DFT results

InGa2AlO6 (R3)
functional: PBEsol
energy relative to the composition-weighted average of In₃AlO₆ and Ga₃AlO₆ in their R3 forms: 16.44 meV atom⁻¹